Calculated properties

W2Ta(1 0 0) slab (C2/m), 9.6 Å film
functional: GGA-PBEsol
specific surface energy: 4.03 J m-2

AlCoFe4, thin (110)-oriented layer, about 8 Å thick, with Ga for the outermost Al
functional: AM05
computed band gap: 0.00 eV

In4AgSbSe8 (R3m), neutral selenium vacancy (next to 3 In and 1 Sb), 28-atom cell, from the pure elements
functional: GGA-PBEsol
E_f: 1.10 eV

YCa2SrSe4 (P2/m), neutral yttrium vacancy, 32-atom cell
functional: r²SCAN
N(E) within ~0.4 eV of E_F: 0.156 states/eV per atom

Al5PtCo4 (P4/mmm), neutral cobalt on the aluminum site (site 3 of 3), 40-atom cell, from the pure elements
functional: MACE-MPA-0 (machine-learned potential)
E_f: 1.69 eV

VZrO4F (C2/m)
functional: HSE
computed largest energy gap near the Fermi level: 4.174 eV
computed electronic gap between occupied and empty levels: 4.174 eV

HfSn2Pt2S10 (P3m1), neutral Cu interstitial, 45-atom cell, from the pure elements
functional: HSE
remark: doubtful: it includes the strain energy of another functional's geometry
E_f: 0.57 eV

PtRhY (Imma), neutral platinum on the yttrium site, 36-atom cell, from the pure elements
functional: GGA-PBEsol
remark: doubtful: it relaxed to a cell whose proportions differ from the given one's by over 8%
E_f: 1.68 eV

Sr3CaHf4Sb8 (R-3m)
functional: PET-OMat-S (machine-learned potential)
C44: 43.29 GPa
max. Γ phonon freq. (computed cell): 159.2 1/cm
ΔE_mix vs. R-3m CaHfSb2 and R-3m SrHfSb2: 4.157 meV atom⁻¹
Poisson's ratio (Voigt–Reuss–Hill average): 0.286
polycrystalline longitudinal sound velocity: 3.542 km s⁻¹
shear sound speed (polycrystalline): 1.939 km s⁻¹

Mo4TaSe10 (P1), 2D form, 1 layer
functional: HSE06+D3(BJ)
computed band gap: 0.00 eV

TiBaP2S8 (P-3), germanium-on-phosphorus substitution, 1 in 6
functional: HSE
computed largest energy gap near the Fermi level: 1.595 eV
computed electronic gap between occupied and empty levels: 0.000 eV

Pb4Mg2S5Se (Pmm2), tellurium-on-sulfur substitution (site 3 of 5), 1 in 20
functional: HSE
computed largest energy gap near the Fermi level: 1.090 eV
computed electronic gap between occupied and empty levels: 1.090 eV